Calculated properties

According to PBE0-D3(BJ)//ωB97X-D3(BJ), the reactant complex of the gas-phase oxidative addition Ir(acac)(CO) + HCl → IrH(acac)Cl(CO) (singlet; acac: acetylacetonate) (remark: not checked against measurements) has a ΔH(298 K) relative to separated reactants of -101.7 kJ/mol.
At the r2SCAN-D4//ωB97X-D3(BJ) level, the gas-phase dissociative electron attachment e⁻ + SiCl(NMe2)2 → SiCl(NMe2)⁻ + NMe2 (remark: not checked against measurements) shows a thermochemical reaction threshold ΔE(0 K) of 1.60 eV.
According to B2GP-PLYP-D3(BJ)//ωB97X-D3(BJ), the gas-phase dissociative ionization e⁻ + GaMe2(NCO) → GaMe(NCO)⁺ + CH3 + 2 e⁻ (remark: not checked against measurements) has a thermochemical reaction threshold ΔE(0 K) of 10.06 eV.
According to binary-encounter-Bethe (BEB) theory on Hartree-Fock orbitals with an ωB97M-V threshold, gaseous CuF2 (name: copper difluoride) (remark: not checked against measurements; Hartree-Fock's electronic state may differ from DFT's) has an electron-impact ionisation rate coefficient for Maxwellian electrons at kT = 2 eV of 1.9e-17 m³/s, an electron-impact ionisation rate coefficient for Maxwellian electrons at kT = 3 eV of 2.7e-16 m³/s, an electron-impact ionisation rate coefficient for Maxwellian electrons at kT = 5 eV of 2.8e-15 m³/s and an electron-impact ionisation rate coefficient for Maxwellian electrons at kT = 10 eV of 2.1e-14 m³/s.